| Compound | Case | Functional | Remark | ΔG(separated reactants → reactant complex) at 25 °C [kJ mol⁻¹] | Gibbs energy of the first transition state relative to the separated reactants (Si-C breaks and 2 H transfers, 25 °C) [kJ/mol] | G$_{INT}$ − ΣG(isolated reactants) at 25 °C for the bond-broken intermediate with the vacated site unoccupied [kJ mol⁻¹] | Relative free energy ΔG of transition state 2 (Si–F bond making accompanied by 2 H transfers) at 25 °C with the separated reactants taken as zero [kJ mol⁻¹] | Gibbs free energy of the product complex relative to the separated reactants at 25 °C [kJ mol⁻¹] |
|---|---|---|---|---|---|---|---|---|
| silicon–carbon bond cleavage by HF under aqueous conditions for SiC or SiCO modeled as the cluster Si(OH)$_{3}$-CH$_{2}$SiH$_{3}$ | 1 further explicit water, etchant at 1 mol/L, dissociative path | PBE0-D3(BJ)/SMD//B3LYP-D4 | this method missed its lab check | 17.8 | 157.5 | 118.3 | 149.7 | -73.6 |